Computed values

YHfPt4Al2 (P-6m2, no. 187); GGA-PBEsol; average volume per atom: 17.5 Å3/atom